{"formula": "LaLu2TaO7", "sg": "Cmcm, #63", "case": "+0.75% (001) biaxial strain", "xc": "r2SCAN", "atomic volume [Å^3/atom]": 13.5}